ZnMnTiP3O12 (Cc)
functional: r2SCAN+U shifted to the HSE06 gap
static refractive index n(0): 1.81
optical dielectric constant: 3.28
589 nm refractive index: 1.87
birefringence in the long-wavelength limit: 0.046
589 nm birefringence: 0.048
Abbe no.: 15

Pd7Li (Fm-3m)
functional: r²SCAN
σ_abs/V for a small spherical nanoparticle in water at λ = 400–700 nm: 17 μm²/μm³
σ_abs/V for a small spherical nanoparticle in water at λ = 700–1350 nm: 2.7 μm²/μm³